DFT results

crystal  space group  theory  result
Ga₂La₃Ge₃  Cmcm, orthorhombic  DFT-r2SCAN  absorption cross section per unit volume of a small sphere in water from 400 to 700 nm 12 μm²/μm³; absorption cross section per unit volume of a small sphere in water from 700 to 1350 nm 5.1 μm²/μm³
MgBiCsTe₃  P2₁/m, monoclinic  r2SCAN+rVV10  electron effective mass along the b axis 0.13 m0; electron effective mass me* at 4° from a 0.65 m0; electron effective mass at 4° from the normal to the ab plane 4.8 m0
RhRuZr₂  P4/mmm, tetragonal  DFT-r2SCAN  electronic density of states at the Fermi level N(EF) 0.77 per eV per atom
Bi₃Ba₅O  I4/mcm, tetragonal  r2SCAN+rVV10  atomic volume 38.3 Å3/atom
VSiO₉P₂  P4/ncc, tetragonal  r2SCAN+U  EFG Vzz (V) 6.04 ×10²¹ V/m²; (Vxx − Vyy)/Vzz at the V site 0.00; magnitude of e²qQ/h at the V site 7.60 MHz; highest nuclear quadrupole resonance frequency of vanadium 1.63 MHz; EFG Vzz (Si) -0.68 ×10²¹ V/m²; (Vxx − Vyy)/Vzz at the Si site 0.00
Ga₃LaBaO₇  Cmm2, orthorhombic  r2SCAN shifted to the HSE06 gap  direct-transition absorption onset at α = 1 × 10⁴ cm⁻¹ 5.15 eV; calculated excess of the optical onset over the energy gap 0.03 eV; direct-transition absorption onset at α = 10 × 10⁴ cm⁻¹ 5.99 eV; direct absorption coefficient at 589 nm 0.00 per μm; ideal solar cell efficiency for a 0.5 μm thick absorber with direct absorption only 0.0 %
GaMgCa₃  Cmcm, orthorhombic  DFT-r2SCAN  width of the hyperbolic frequency range 0.00 eV; average interband dielectric loss factor ε″ over the 800–2500 nm band 37
LaPtZn3  Cmcm  DFT-r2SCAN  atomic volume 19.4 Å3/atom
Zn₈MgSr₃  R3m, rhombohedral  DFT-r2SCAN  plasma frequency 4.32 eV; √⟨v_F²⟩ 5.73 ×10⁵ m/s; figure of merit ρ0λ 16.2 ×10⁻¹⁶ Ω m²; lowest Drude plasma frequency 4.03 eV; highest plasma frequency ωp in any direction 4.46 eV; resistivity × MFP along the best axis 15.0 ×10⁻¹⁶ Ω m²
Ag₂CsSbSe₄  I222, orthorhombic  DFT-HSE06  calculated smallest direct gap 1.32 eV; calculated fundamental gap including spin–orbit effects 1.33 eV; calculated spin-orbit-corrected direct band-gap energy 1.33 eV
Pd6AgAu  C2/m  DFT-r2SCAN  unsigned on-site spin magnetic moment (Pd, w/ SOC) 0.22 Bohr magnetons; total spin magnetic moment with spin-orbit coupling 1.32 μB per formula unit
Ca2RuIrSi2  P-4m2  DFT-r2SCAN  Fermi-level DOS projected onto Ca 3d orbitals (per eV per Ca atom) 0.49; Fermi-level DOS projected onto Ru 4d orbitals (per eV per Ru atom) 0.43; Fermi-level DOS projected onto Ir 5d orbitals (per eV per Ir atom) 0.24; Fermi-level DOS projected onto Si 3p orbitals (per eV per Si atom) 0.28
Ag₂LaO₄  I4₁/a, tetragonal  DFT-r2SCAN  hole eff. mass (ab plane) 14 m0; mh* along c 11 m0
AuPt₂Ti  Pmmn, orthorhombic  DFT-r2SCAN  minimum platinum–gold bond distance d_min 2.78 angstrom; minimum titanium–platinum bond distance d_min 2.80 angstrom
SrBaSi₄  C222₁, orthorhombic  DFT-r2SCAN  EFG Vzz (Ba) 4.42 ×10²¹ V/m²; (Vxx − Vyy)/Vzz at the Ba site 0.09; magnitude of e²qQ/h at the Ba site 25.2 MHz; highest nuclear quadrupole resonance frequency of barium 12.6 MHz; EFG Vzz (Sr) 2.46 ×10²¹ V/m²; (Vxx − Vyy)/Vzz at the Sr site 0.01
SnGa₄Au₃Ca₂  P-4m2, tetragonal  DFT-r2SCAN  n(Au 5d) per atom summed over filled states 9.6; DOS-weighted average of E − EF over occupied Au 5d states -5.24 eV; n(Ga 4s) per atom summed over filled states 1.3; DOS-weighted average of E − EF over occupied Ga 4s states -6.46 eV; n(Ga 4p) per atom summed over filled states 2.5; DOS-weighted average of E − EF over occupied Ga 4p states -3.25 eV